Computed values

Mg3TaAu4 (P4/mmm) by DFT (PBEsol) -> heat of formation -0.43 eV per atom
Ag2CuInS4 (Aem2, No. 39) by r2SCAN meta-GGA -> heat of formation -0.31 eV per atom
ZrV2Te4 (C2/m) by AM05 (remark: doubtful: it includes the strain energy of another functional's geometry) -> heat of formation -0.45 eV per atom
TaMoSi2C4 (P3m1) by DFT (PBEsol) -> heat of formation 0.21 eV per atom
HfPd4In3 (R-3m, No. 166) by PET-OMAD-S (machine-learned potential) -> heat of formation -0.61 eV per atom
Ba4CuAgAu2O8 (I4/mmm, No. 139) by BLYP (remark: doubtful: it includes the strain energy of another functional's geometry) -> heat of formation -1.65 eV per atom
YMnNiGe2 (I-4m2, No. 119) by DFT-LDA (remark: doubtful: it includes the strain energy of another functional's geometry) -> heat of formation -0.57 eV per atom
TiPdSi2 (Pmmm) by DFT (PBEsol) -> heat of formation -0.61 eV per atom
MoIr3Al2 (P4/mmm, No. 123) by SG4 -> heat of formation -0.70 eV per atom
ScCoC2 (Amm2, No. 38) by RPA@PBEsol (remark: doubtful: it includes the strain energy of another functional's geometry) -> heat of formation -0.33 eV per atom
Ag2TiS3 (Cc, No. 9) by DFT (PBEsol) -> heat of formation -0.63 eV per atom
MgSn3N (Pm-3m, No. 221) by DFT (PBEsol) -> heat of formation 0.34 eV per atom
Cs2IrF5 (P4/mmm) by DFT-LDA (remark: doubtful: it includes the strain energy of another functional's geometry) -> heat of formation -2.41 eV per atom
Ta3GeN (Cmcm, No. 63) by DFT-LDA (remark: doubtful: it includes the strain energy of another functional's geometry) -> heat of formation -0.85 eV per atom
Ni3GeS4 (Pc, No. 7) by HSE06 hybrid DFT (remark: doubtful: it includes the strain energy of another functional's geometry) -> heat of formation -0.32 eV per atom
ordered In0.5Ga0.5As (Fd-3m, No. 227) by OFR2 (remark: doubtful: it includes the strain energy of another functional's geometry) -> heat of formation -0.08 eV per atom
Cd6Zn2Se5Te3 (P3m1, No. 156) by r2SCAN meta-GGA -> heat of formation -0.66 eV per atom
Fe6PtPd (C2/m, No. 12), C2/m order by r2SCAN meta-GGA (remark: doubtful: it relaxed to a cell whose proportions differ from the given one's by over 8%) -> heat of formation -0.08 eV per atom
Fe2CoPt (P-6m2, No. 187) by MACE-MPA-0 (machine-learned potential) -> heat of formation 0.01 eV per atom
Sc4Pd4SnPb (P4/mbm) by r2SCAN meta-GGA -> heat of formation -0.87 eV per atom
KZr3O6 (Cm, No. 8) by DFT-LDA (remark: doubtful: it includes the strain energy of another functional's geometry) -> heat of formation -3.37 eV per atom
Ti3V2N4 (C2/m, No. 12) by HSE06 hybrid DFT (remark: doubtful: it includes the strain energy of another functional's geometry) -> heat of formation -1.56 eV per atom
Mg2Ga2S5 (P-3m1, No. 164) by BEEF-vdW -> heat of formation -1.11 eV per atom
Co7Ni (P-6m2) by r2SCAN meta-GGA -> heat of formation -0.02 eV per atom